{"compound": "huntite-type PrFe3(BO3)4", "method": "r2SCAN+U", "remark": "4f moments left out", "net magnetization [Bohr magnetons per atom]": 0.00}
{"compound": "Sr5Sn2P6", "space_group": "Pbam", "method": "DFT (r2SCAN)", "clamped-ion permittivity ε_∞ computed with the r2SCAN functional": 8.52}
{"compound": "Ni7Si3", "space_group": "C2/m, #12", "system": "(11-2)-oriented surface, no spin", "method": "DFT (r2SCAN)", "γ_surf [J/m^2]": 1.91}
{"compound": "Cd(C5H3O2N2)(N3)", "space_group": "P2_1/c, #14", "method": "DFT (r2SCAN)", "calculated electronic band gap [eV]": 2.66}